First-principles data

Cs3KRb2O6 (Imm2), +1.2% biaxial strain in the (001) plane
functional: DFT-HSE06
lattice constant a: 6.377 Å
lattice constant b: 12.88 Å
lattice constant c: 7.266 Å
density: 3.924 g/cm³
mean distance to the nearest neighbour: 2.176 Å
shortest distance from Rb to its first shell of neighbours: 2.825 Å